Computed values

| crystal | symmetry | case | functional | remark | result |
|---|---|---|---|---|---|
| Hf-Co-Ni-In compound HfCoNiIn | F-43m, cubic | - | SevenNet-l3i5 (machine-learned potential) | - | volume 15.5 Å3/atom |
| AuAsTe | C2/m | (001) surface, 13.1 Å film | r2SCAN meta-GGA | - | density of states within about 0.2 eV of the Fermi energy 0.134 states/eV per atom |
| Hf-Nb-Pd-Al compound Hf3Nb3Pd4Al6 | Amm2, orthorhombic | - | HSE12s | - | calculated band gap 0.00 eV |
| Ca2CdBi2 | Cmc21 | (100) surface, 9.5 Å film | HSE06 hybrid DFT | - | avg. NN distance rNN 3.008 angstrom; slab thickness d between the centres of the outermost atoms 7.825 angstrom; minimum interatomic distance 2.872 angstrom |
| Ti4TaAl5 | P4/mmm | - | EV93 | - | calculated band gap 0.00 eV |
| C1 N2 Nb1 Ta2 | P3m1, trigonal | substitutional P impurity at the N site (next to 6 Ta), 1 of 8 replaced | r2SCAN meta-GGA | - | density of states within about 0.4 eV of the Fermi energy 0.413 states/eV per atom |
| Zr4GaSnC2 (zirconium gallium tin carbide) | P-6m2, hexagonal | (11-20) slab, d_slab = 6.6 Å | DFT-LDA | - | WF 3.37 eV |
| SrHgO2 (strontium mercury oxide) | R-3m, rhombohedral | (11-20) slab, d_slab = 11.5 Å | r2SCAN meta-GGA | - | electron affinity 2.14 eV |
| Ti-Nb-Cu compound TiNb2Cu | P4mm, tetragonal | neutral Ti-on-Nb antisite defect (next to 4 Cu, 8 Nb and 2 Ti), 32-atom supercell, elemental reference states | r2SCAN meta-GGA | - | defect formation enthalpy ΔHf -0.20 eV |
| As1 K1 S3 | P2_1, monoclinic | neutral vacant K site, 30-atom supercell, elemental reference states | PET-OMat-S (machine-learned potential) | - | defect formation enthalpy ΔHf 2.84 eV |
| As3 In5 P1 Sb1 | C2, monoclinic | - | SCAN+rVV10 | - | calculated highest occupied to lowest unoccupied eigenvalue gap 0.000 eV |
| Ni5Ga2Sb | I4/mmm | - | HISS | - | density of states within about 0.4 eV of the Fermi energy 0.343 states/eV per atom |
| Br1 I1 K2 O6 | R3m, rhombohedral | - | r2SCAN meta-GGA | - | volume 17.3 Å3/atom |
| Pd-Au compound Pd8Au3 | C2/m, monoclinic | - | EAM (force field) | - | frequency of the lowest Γ-point optical mode (negative values denote imaginary frequencies) 51.18 cm-1 |
| (11-20)-oriented B2 Ga2 In1 P5 surface | R3m, rhombohedral | d_slab = 7.3 Å | r2SCAN meta-GGA | - | E_vac − E_VBM 5.32 eV |
| La3Y2ScO6 (lanthanum yttrium scandium oxide) | C2/m, monoclinic | - | AM05 | doubtful: it includes the strain energy of another functional's geometry | mixing energy relative to LaYO2 and LaScO2 in the R-3m structure 5.039 meV atom⁻¹ |